Computed values

crystal; space group; case; functional; remark; result
Zr2TiNi; P4/mmm, no. 123; -; HSE; without LO-TO splitting; highest optical phonon frequency at Γ 244 1/cm
Ba5AsP7; Cm; on the lattice of Ca5AsP7; ωB97X; -; computed smallest direct gap 5.217 eV
K2HfWO6; Fm-3m, no. 225; -; HSE; -; V/N 12.8 A^3/atom
Cu2ZnPbSe4; I-4; at 4 GPa; HSE; -; V/N 22.7 A^3/atom
SrPbSSe; P4/mmm, no. 123; -; vdW-DF; -; heat of formation -1.58 eV per atom
AuMg4; I4/mmm, no. 139; -; HSEsol; doubtful: it relaxed to a cell whose proportions differ from the given one's by over 8%; frequency of the lowest Γ-point optical mode (negative values denote imaginary frequencies) 83.39 1/cm
ordered Rb0.5K0.5TlIn2Te2; C2/m, no. 12; -; GGA-PBEsol; -; "ρ 6.358 g/cm3; average nearest-neighbor distance 3.264 angstrom; lattice parameter a 17.48 angstrom; lattice constant b 5.534 angstrom; lattice constant c 9.747 angstrom; conventional unit-cell parameter β 123.6 °"
RhBiSe; P213, no. 198; -; r2SCAN+rVV10; -; V/N 21.0 A^3/atom
YGaN2; P3m1, no. 156; on the lattice of YAlN2; PBE0; -; computed band gap Eg 2.87 eV
B3N2P; I-4m2, no. 119; +1.5% uniaxial strain along [100]; AM05; -; "E(ε) − E(0) 2.920 meV/atom; longitudinal stress in uniaxial tension (+) or compression (−) 8.233 GPa"
Co2Ni2GeSi; P4mm; -; DFT-LDA; -; "density of states within about 0.2 eV of the Fermi energy 1.201 states/eV per atom; maximum local spin moment 0.000 μ_B"
BeMgSe2; I-42d, no. 122; -; PET-OMAD-S (machine-learned potential); -; "frequency of the lowest Γ-point optical mode (negative values denote imaginary frequencies) 86.95 1/cm; orientation-averaged phonon thermal conductivity at 300 K 14.29 W m⁻¹ K⁻¹; phonon thermal conductivity perpendicular to the c-axis at 300 K 15.04 W m⁻¹ K⁻¹; c-axis phonon thermal conductivity κph at T = 300 K 12.78 W m⁻¹ K⁻¹; Tr(κL)/3 at 300 K with zero isotopic mass variance 15.50 W m⁻¹ K⁻¹"
CaIn3Al; I4mm, no. 107; at 2 GPa; r2SCAN+D3(BJ)+SOC; -; density of states within about 0.2 eV of the Fermi energy 0.222 states/eV per atom
lithium selenoindate; I41/amd, no. 141; -; GGA-PBEsol; -; electron band mass 0.45 m0
InAu2Bi; Pm, no. 6; at 2 GPa; MACE-MPA-0 (machine-learned potential); "doubtful: it relaxed to a cell whose proportions differ from the given one's by over 8%; without LO-TO splitting"; highest optical phonon frequency at Γ 116 1/cm
Hf6CNO; P312, no. 149; -; HISS; -; V/N 15.5 A^3/atom
La4Te3SeCl4; Fmm2, no. 42; -; r²SCAN; -; harmonic mean of the directional hole effective masses 0.462 m0
high-temperature hexagonal barium aluminum oxide; -; +5.4% shear strain between [1-100] and [0001]; r2SCAN+D3(BJ)-ATM; -; "E(ε) − E(0) 4.593 meV/atom; shear stress 1.905 GPa"
Pb2Fe2OS2F2; I4/mmm; -; r²SCAN; "doubtful: the run may have ended in a false, metastable or unconverged electronic or spin state; without LO-TO splitting"; highest optical phonon frequency at Γ 527 1/cm
In2Y6Ga3Si; I4mm, no. 107; -; GGA-PBEsol; -; frequency of the lowest Γ-point optical mode (negative values denote imaginary frequencies) 62.86 1/cm
Sc2HfPd; P4/mmm, no. 123; -; DFT-LDA; -; computed band gap Eg 0.00 eV
Ni2In3; P-3m1, no. 164; -; GGA-PBEsol; -; "density of states within about 0.2 eV of the Fermi energy 0.350 states/eV per atom; free-carrier plasma energy averaged over all directions 5.160 eV; intraband plasma energy for polarisation parallel to the basal plane 5.520 eV; c-axis Drude plasma frequency 4.351 eV; mean ρ0 × λ over crystal directions 14.14 10⁻¹⁶ Ω m²; basal-plane ρλ 12.59 10⁻¹⁶ Ω m²"
LaNiGe; I41md, no. 109; -; r²SCAN; -; frequency of the lowest Γ-point optical mode (negative values denote imaginary frequencies) 58.78 1/cm
In7As3Sb4; R3m, no. 160; -; r²SCAN; -; "lattice parameter a 4.503 angstrom; lattice constant c 77.22 angstrom; ρ 5.567 g/cm3; average nearest-neighbor distance 2.728 angstrom"